First-principles data

Crystal  Space group  Functional  Remark  Result  lab value
β-Tl  -  RPBE  -  mean Fermi velocity 12.22 10⁵ m/s  -
AgInS2  P3m1, #156  LDA  doubtful  mean Fermi velocity 2.352 10⁵ m/s  -
L11 NiCu  -  PBEsol  -  mean Fermi velocity 3.555 10⁵ m/s  -
TiNbRu2  Fm-3m, #225  PBEsol  -  mean Fermi velocity 3.425 10⁵ m/s  -
CdSe  Fm-3m  PBEsol  -  mean Fermi velocity 4.374 10⁵ m/s  -
TaVC  P3m1  WC  doubtful  mean Fermi velocity 2.458 10⁵ m/s  -
WC-type VN  P-6m2, #187  PBEsol  -  mean Fermi velocity 2.539 10⁵ m/s  -
MnCoAlSi  F-43m, #216  PBEsol  -  mean Fermi velocity 3.161 10⁵ m/s  -
Au  Im-3m  PBE+rVV10L  -  mean Fermi velocity 14.10 10⁵ m/s  -
B2 PdCu  -  LDA  -  mean Fermi velocity 3.636 10⁵ m/s  -
PbSiGe2  P3m1, #156  optB88-vdW  doubtful  mean Fermi velocity 4.502 10⁵ m/s  -
NiH  Fm-3m  PW91  -  mean Fermi velocity 4.097 10⁵ m/s  -
Sn2GeSi  Cm, #8  PBEsol  doubtful  mean Fermi velocity 8.474 10⁵ m/s  -
TiSi  P63/mmc, #194  WC  -  mean Fermi velocity 2.933 10⁵ m/s  -
HfN  P63/mmc, #194  PBEsol  doubtful  mean Fermi velocity 5.044 10⁵ m/s  -
hcp Gd  P63/mmc  revPBE  -  mean Fermi velocity 3.398 10⁵ m/s; largest spin moment on one atom 7.818 μB  ordered moment 6.44 μB (single crystal, for Gd, local 4f moment by spin density integration, below saturation at unstated measurement temperature, excludes conduction electron polarization, polarized neutron diffraction)